Calculated properties

| crystal | symmetry | method | result |
|---|---|---|---|
| hexagonal Ca(BF₄)₃ | P6₃/m, no. 176 | HSE06 | magnitude of the largest F magnetic moment within atomic spheres 0.16 μ_B |
| triclinic C₂₂H₁₂N₆NiS₄ | P1̄, no. 2 | HSE06 | magnitude of the largest Ni magnetic moment within atomic spheres 0.39 μ_B |
| FeZrF6 | Immm | HSE06 | magnitude of the largest Fe magnetic moment within atomic spheres 3.51 μ_B |
| trigonal CaPbVCl₆ | P3̄1c, no. 163 | HSE06 | magnitude of the largest V magnetic moment within atomic spheres 2.50 μ_B |